Q: What does HSE06 on r²SCAN geometries give for a recoiling B atom in BN (space group F-43m) (bonded to 4 N, 184-atom cell at 0 K, kicked along [-1 0.15 0.55], 46° from pointing at a bonded neighbour, on a line that passes 0.7 Å from the N atom 2.9 Å ahead, one trajectory after a recoil of 97.2 eV) (remark: not checked against measurements)?
A: The highest potential energy of any trajectory frame, referenced to the ideal crystal is 81.49 eV.